DFT results

Formula; System; Functional; Sc-N Wiberg bond order (bond to the leaving group); Intrinsic atomic orbital charge on the central Sc [e]; Intrinsic atomic orbital charge on the leaving N [e]; Sc-O Wiberg bond order (forming bond)
the first transition state in the aqueous cleavage of the Sc-N bond of ScCl2(H2O)-NHSc(OH)2(H2O) (a cluster model of ScN) by H3PO4; "3 further explicit waters, etchant at 1 mol/L, a path on which the metal first binds the new group; at this point: Sc-O forms"; ωB97M-V/SMD//B3LYP-D4; 0.49; 1.19; -1.00; 0.06